First-principles data

Within r²SCAN with a full core hole, an O atom (neighbours In at 2.07 Å (which has 5 O), In at 2.11 Å (5 O), In at 2.12 Å (6 O)) in low-density amorphous structure of InGaZnO4 at 5.24 grams per cubic centimetre (defect-free quenched configuration #1, spectral broadening 1 eV, measured ZnO peak used as the energy calibration standard) (remark: not checked against measurements; a learned potential made the glass) is found to have a X-ray absorption cross-section σ at O K-edge peak 1 of 4 of 0.93 Mb, a peak absorption cross section at the oxygen K edge (2nd peak out of 4) of 0.64 Mb, an O K-edge NEXAFS cross section at the 3rd of 4 maxima of 0.81 Mb and a cross section at the 4th of 4 maxima in the O K-edge XANES of 0.46 Mb.